At the PBEsol ΔSCF on r²SCAN+rVV10 geometries level, a surface Ti atom (bonded to 6 N; 1.1 Å below the surface's top heavy atom; one of 12 alike) of TiN(111) slab capped by a complete layer of NH in place of the next N plane (remark: its lab check passed, but had no case like this; an idealized termination; its calibration, in a metal, may not carry over) shows a Ti 2p3/2 core-level binding energy (CLBE, Fermi-level reference, aligned to one measured peak) of 454.84 eV.

According to r²SCAN ΔSCF on r²SCAN+rVV10 geometries, a surface Ti atom (bonded to 8 Si, and to Cl of the adsorbate; 0.1 Å above the adsorbate-free surface's top heavy atom; one of 2 alike) beside reacted SiH2Cl2 (split into SiH2 (on Si and Ti) and 2 × Cl (on Ti)) on clean C54-TiSi2(001) (coverage 0.64 per nm²) (remark: its lab check passed, but had no case like this; the thin slab distorts; the surface is metastable, as it has a lower form; its calibration, in a metal, may not carry over; other products may be lower) has a Ti 2p3/2 core-level binding energy (CLBE, Fermi-level reference, aligned to one measured peak) of 454.24 eV.